Calculations on the cyclo[C(CH2O)CHCHCHCH] surface species on rhodium (100) with rev-vdW-DF2 yield an adsorbate net charge from Bader charge analysis of -0.63 e, an adsorption-induced work function shift Δφ for a surface area of 1.16 nm² per adsorbate of -0.85 eV and a highest harmonic wavenumber of the adsorbate of 3054 1/cm.
Calculations on MoOCl3 on Al/Mo(110) at an Al precoverage of 14.3 atoms/nm² (1.12 nm² cell) with rev-vdW-DF2 (remark: it may split as it lands) yield an adsorbate net charge from Bader charge analysis of -2.59 e, an adsorbate-induced work function change of 0.46 eV and a highest harmonic wavenumber of the adsorbate of 626 1/cm.
Calculations on atomic H adsorbed on Al-terminated RuAl(100) precovered with 5.6 I per nm² (1.07 nm² cell) with rev-vdW-DF2 yield an adsorbate net charge from Bader charge analysis of -0.41 e, an adsorbate-induced work function change of -0.03 eV and a highest harmonic wavenumber of the adsorbate of 1785 1/cm.
With rev-vdW-DF2, we obtain for cyclo[CH2CHCHCHCHCH] on Ru(10-15) at a preadsorbed O coverage of 11.8 nm⁻² (1.35 nm² cell) (remark: an adsorbed state may be short-lived; the search may have missed a lower arrangement of the layer) an adsorbate net charge from Bader charge analysis of 0.41 e, an adsorbate-induced work function change of -1.08 eV and a highest harmonic wavenumber of the adsorbate of 3106 1/cm.